formula, symmetry, functional, hole mass (harmonic mean over directions) [m_e]
K2CuSb, Cmcm, WC, 1.296